Simulation summary

Within r²SCAN+rVV10 + harmonic transition-state theory on rescaled rev-vdW-DF2 geometries and vibrations, inward hopping of H atoms at the CoSi(100) surface with Co/Si termination (1.3 hydrogen atoms nm⁻², surface to subsurface (depth ≤ 2.15 Å), most stable site in each region, no quantum tunneling) (remark: not checked against measurements; the slab may have a lower magnetic state) is found to have a log10 of the rate coefficient in 1/s at 200 °C of 1.1, a log10 of the rate coefficient in 1/s at 300 °C of 3.2 and a log10 of the rate coefficient in 1/s at 400 °C of 4.6. Within PW6B95-D3(BJ)//ωB97X-D3(BJ), the gas-phase reaction between In(CH3)3 and SiF2 yielding the insertion product In(SiF2CH3)(CH3)2 is found to have a molar reaction enthalpy ΔrH at T = 298 K of -179.1 kJ mol⁻¹. Within ωB97M-V//ωB97X-D3(BJ), gaseous PtOF⁺ (cation of: fluorooxoplatinum) is found to have a 2S+1 (ground state) of 3. the second transition state in the aqueous cleavage of the Zr-O bond of ZrF3-OZr(OH)3 (a cluster model of ZrO2) by F⁻ (3 further explicit waters, etchant at 1 mol/L, a path on which the metal first binds the new group; at this point: Zr-O breaks) was studied in ωB97M-V/SMD//B3LYP-D4, where its Wiberg bond index of the Zr–O bond to the leaving group equals 0.06, its IAO charge on the central Zr atom equals 1.94 e and its charge of the departing O atom in the intrinsic atomic orbital basis equals -0.89 e.